Calculated properties

SnPbSe2(100) surface [P4/nmm], 8.5 Å slab by mBEEF (remark: doubtful: it includes the strain energy of another functional's geometry) → specific surface energy 0.15 J m-2
CoLaBN(100) surface [P4/nmm], 12.9 Å slab by HSE (remark: doubtful: it includes the strain energy of another functional's geometry) → specific surface energy 1.93 J m-2
Cu2O(101) surface [P43212], 3.5 Å slab by r²SCAN (remark: doubtful: the cells may differ in a second way, such as a distortion that only some of them made, so their differences needn't come from the stated change) → specific surface energy 0.56 J m-2
Cd2OTe(110) surface [I-42d], 8.2 Å slab by r²SCAN → specific surface energy 0.45 J m-2